Computed values

Formula, Symmetry, System, Theory, Remark, Result
AgCuIn4, Fmmm, -, GAM, -, density of states within about 0.4 eV of the Fermi level 0.357 states/eV per atom
NiPdCo₄, P3m1, -, EAM (force field), -, shear modulus (Hill average) 57.94 GPa; Young's modulus (Hill average) 156.5 GPa; elastic constant C11 254.6 GPa; elastic constant C12 152.2 GPa; elastic constant C13 115.3 GPa; elastic constant C33 292.4 GPa
PdRh₂Ti₃, P4/mmm, "(110) slab, slab thickness = 6.1 Å", HSE06, -, density of states within about 0.2 eV of the Fermi level 0.598 states/eV per atom
Ti2GeO6, P42/mnm, -, SevenNet-0+D3(BJ) (machine-learned potential), without LO-TO splitting, top optical phonon 769 cm⁻¹
Ir5InGa4, P4/mmm, -, HSE06, doubtful: it includes the strain energy of another functional's geometry, energy of formation -0.52 eV per atom
VHf₃Te₈, R3̄m, "2D form, 1-layer", r2SCAN+D3(BJ), doubtful, work function 5.25 eV
Al₂B₄PAs₅, Cm, -, rSCAN, -, calculated widest gap near the Fermi level 0.776 eV; calculated gap between filled and empty levels 0.776 eV
Ni₅Pd₇, C2/m, "(100) slab, slab thickness = 16.3 Å", SOGGA, -, net moment 0.51 μB per atom
NiAsS, Pca21, "(100) surface, 11.2 Å film", HSE12s, -, density of states within about 0.2 eV of the Fermi level 0.197 states/eV per atom
molybdenum diarsenide, Cmc2₁, "(110) slab, slab thickness = 9.3 Å", HSE06, -, density of states within about 0.2 eV of the Fermi level 0.362 states/eV per atom
ZrCo2BSi, I4mm, "Zn substituting for Co, 1 in 10", GGA-PBEsol, -, density of states within about 0.4 eV of the Fermi level 0.575 states/eV per atom
pyrite-type iridium(IV) oxide, -, "selenium-for-iridium substitution (SeIr), 1 out of 16", r²SCAN, -, lattice constant a 4.889 Å; mean distance from the doped site to its 6 nearest neighbours 2.042 Å; change in volume per atom 0.530 %